Q: What does r2SCAN give for antiperovskite Co₃AlC?
A: The atomic volume is 10.3 A^3/atom.